Simulation summary

formula & space group & system & theory & remark & result \\
\hline
gaseous InMe(OiPr) & - & name: isopropoxo(methyl)indium & G0W0@ωB97X-D3(BJ)//ωB97X-D3(BJ) & not checked against measurements & negative of the energy of occupied level 1 relative to vacuum, counted from the highest, degenerate levels grouped 7.5 eV; negative of the energy of occupied level 2 relative to vacuum, counted from the highest, degenerate levels grouped 9.3 eV; negative of the energy of occupied level 3 relative to vacuum, counted from the highest, degenerate levels grouped 9.4 eV; negative of the energy of occupied level 4 relative to vacuum, counted from the highest, degenerate levels grouped 9.9 eV; negative of the energy of occupied level 5 relative to vacuum, counted from the highest, degenerate levels grouped 10.8 eV; negative of the energy of occupied level 6 relative to vacuum, counted from the highest, degenerate levels grouped 11.5 eV \\
Ir₃₅Ti₆₅ (amorphous) & - & melted and then quenched & r2SCAN on PBEsol geometries & a learned potential made the glass & estimated proportion of the projected density of states (PDOS) at EF due to Ir 22 %; estimated proportion of the projected density of states (PDOS) at EF due to Ti 78 % \\
GaN & - & In incorporated on the Ga sublattice next to B incorporated on the Ga sublattice (In_Ga–B_Ga), charge +1, spin 1/2, about C1 symmetry, nucleus: N with 4 Ga at 1.95 Å, 2.97 Å from the atom with the most spin & PBEsol on HSE06 geometries & - & isotropic hyperfine parameter A_iso of ¹⁴N 3.31 MHz; ¹⁴N anisotropic hyperfine constant b (A∥ = a + 2b) 3.09 MHz; quadrupolar coupling constant CQ for nitrogen-14 0.31 MHz; site spin magnetisation (Voronoi-cell integration) 0.058 electrons \\
interface-adjacent O vacancy for o-Hf₀.₅Zr₀.₅O₂(100) on a-Al₂O₃ & - & 0.8 Å into the orthorhombic Hf0.5Zr0.5O2 from interface 1, total charge 0, reaction: the O vacancy + H2 → 2 H on its cations & r²SCAN & one path at one site in one model; the bonds that change differ from those named; the start was held apart, and is no minimum; a carrier stays in the bands, so the reacting atoms have another charge; not checked against measurements & forward barrier height 0.46 eV; ΔE_rxn -0.11 eV \\
N at the Σ9 (111)/(-1-15)[1-10] asymmetric tilt grain boundary in fcc Cu & - & interstitial, 3.01 solute atoms per nm² & r2SCAN + Landauer transport & this method missed its lab check on pure metals' clean boundaries; a lower structure may exist; may not be converged & solute contribution to the specific grain boundary resistance 0.242 fΩ m²; resistance–area product (RA) 0.385 fΩ m²; ⟨R⟩ for electrons impinging from the (111) grain 29.7 %; ⟨R⟩ for electrons impinging from the (-1-15) grain 30.6 %; Landauer–Büttiker conductance per unit area 0.7837 ×10¹⁵ S/m² \\
amorphous Al₂O₃ with 7.2 OH/nm² & - & band of the symmetric Si-C stretch of CH3 bonded to Si (mixed with the Al-O stretch of O bonded to Al and Si; one mode per cell) at the reacting site after the step O-H* + SiMe3(NMe2) → O-SiMe3* + HNMe2, cell area 1.1 nm² & GGA-PBEsol & not checked against measurements; one small patch, and a learned potential made the glass; the product may have lower forms; rough, from few k-points & IR intensity per cell summed over both in-plane directions 7.3 km/mol \\
monoclinic HfO₂ & #14 & W incorporated on the Hf sublattice next to Si incorporated on the Hf sublattice (W_Hf–Si_Hf), total spin moment of 0 μB in the +2 charge state and 1 μB in the +1 charge state & r²SCAN & such energies were too low in their lab check & vertical emission energy for recombination of a conduction band electron with the defect in charge state +2 1.18 eV; vertical defect-to-conduction-band transition energy, initial charge +1 2.86 eV \\
HF-dosed β-Si₃N₄(10-10) with 4.5 nm⁻² NH₂ and 4.5 nm⁻² NH, at HF coverage 3.0 nm⁻² & - & 1.32 nm² surface cell & r2SCAN+rVV10 & - & mean atoms-in-molecules (AIM) charge by Bader partitioning for added H with N coordination number 1 0.38 e; mean H-N bond length for added H bonded to 1 N 1.017 Å \\
transition state of the gas-phase ligand exchange Co(Me-amd)2 + Al(CH3)3 → Co(Me-amd)(CH3) + Al(Me-amd)(CH3)2 & - & quartet path, step 2 of 2; Me-amd: N,N'-dimethylacetamidinate & ωB97X-D3(BJ) & - & Co–N distance (bond broken in the reaction) 2.05 Å; Co-N Mayer bond order (bond broken by the reaction) 0.36; Al–C distance (bond broken in the reaction) 2.49 Å; Al-C Mayer bond order (bond broken by the reaction) 0.31; Co–C distance (bond formed in the reaction) 2.06 Å; MBO of the Co–C bond that forms in the reaction 0.79 \\
2-electron reduction of aqueous [Sn(C₆H₄O₂)(OH)₄]²⁻, with uptake of 2 H⁺, to [Sn(C₆H₄O₂)(OH)₂]²⁻ and 2 H₂O & - & ligand, in any protonation state: catecholate & DLPNO-CCSD(T)/CBS//B3LYP-D4 plus ωB97M-V/SMD solvation with no outer waters & the same calculation in ωB97M-V/SMD missed its lab check; the method's mean absolute error on like measurements is 0.29 V & E⁰ vs. standard hydrogen electrode -0.16 V \\
TiB2 & P6/mmm & Pt migration by the vacancy mechanism, on Ti's site, paired with a vacancy of Ti & PBEsol on r2SCAN geometries & not checked against measurements; may not be converged with the cell's size & vacancy–solute binding energy, positive for attraction 0.71 eV \\
hydroxylated monoclinic ZrO2(-111), with 4.5 bridging OH per nm² & - & Si atom (bonded to 4 O, and to O of the surface) of intact adsorbed Si(OEt)4, coverage 0.75 per nm² & PBEsol ΔSCF on r2SCAN+rVV10 geometries & its lab check passed, but had no case like this; a bond of the surface opens & Si 2p3/2 BE (vs. E_vac of the adsorbate-free surface, one-point calibration to experiment) 107.41 eV \\